Compound & Symmetry & Theory & Result \\
\hline
RuCu & P-6m2 & DFT (PBE) & density of states within about 0.2 eV of the Fermi level 1.314 states/eV per atom; mean Fermi velocity 3.478 10⁵ m/s \\
PtNiGe$_{3}$ & P3m1 & DFT (PBE) & density of states within about 0.2 eV of the Fermi level 0.483 states/eV per atom \\